Task: estimate the r²SCAN+D4 result for orthorhombic TiH2(BH4) (Pban, No. 50).
Answer: computed bandgap energy 0.00 eV